Computed values

orthorhombic Ba₃Pt₂Sb₃ (space group No. 63) / r2SCAN+rVV10 / V/N: 30.0 A^3/atom
hexagonal Hf₆CoTe₂ (space group No. 189) / r²SCAN / DOS(E_F) (with SOC): 0.51 per eV per atom
monoclinic Na₃Ce₂USe₆ (space group No. 12) / r2SCAN+rVV10 / E_hull: 1 meV atom⁻¹ / cohesive energy: 4.68 eV/atom / density: 5.41 g/cc / SOC-corrected formation energy: -1.807 eV/atom
monoclinic Tl₃CuZn₂F₉ (space group No. 12) / r²SCAN / electron effective mass along b: 1.5 m_0 / electron m* (∥ c): 4.0 m_0